1. tetragonal Mg1 Se2 Zn1 (P-4m2), biaxially strained by +0.5% in the (100) plane: DFT (PBEsol) hole mass (harmonic mean over directions) 0.332 m_e
2. monoclinic Ga2 N4 Sc1 Y1 (Cm), in the YScAl2N4 lattice: r2SCAN meta-GGA hole mass (harmonic mean over directions) 0.646 m_e